DFT results

r2SCAN on HSE06 geometries gives the Sc<sub>Mg</sub>–B<sub>Mg</sub> complex in magnesium oxide (MgO) (Fm-3m) (charge +1, spin 1/2, about Cs symmetry, nucleus: Mg with 6 O at 2.04 to 2.12 Å and 1 B at 2.53 Å, 2.53 Å from the atom with the most spin) a ²⁵Mg nuclear quadrupole coupling constant of -1.47 MHz and a spin density integrated over the atom's Voronoi cell of 0.006 electrons.